Calculated properties

Formula  Space group  Functional  Calculated band gap [eV]
cubic NiMnTaTi  F$\bar{4}$3m  rev-vdW-DF2  0.00